First-principles data

## orthorhombic VCs₃O₂S₂ in Imm2, #44
DFT-LDA results
remark: doubtful: it includes the strain energy of another functional's geometry
energy of formation: -1.83 eV/atom

## rhombohedral MgNSe₃ in R3̄, #148
HSE06+D3(BJ) results
remark: doubtful: it includes the strain energy of another functional's geometry
energy of formation: -0.06 eV/atom

## Mo2Ru3IrCo2 in Pmm2
SevenNet-0 (machine-learned potential) results
energy of formation: -0.09 eV/atom

## trigonal InTe₂ in P3̄m1, #164, +1% biaxial strain in the (10-10) plane
GGA-PBEsol results
volume: 29.7 Å³/atom